Compound, Symmetry, Method, Volume [Å³ per atom]
Si4S7O, P1, HISS, 21.3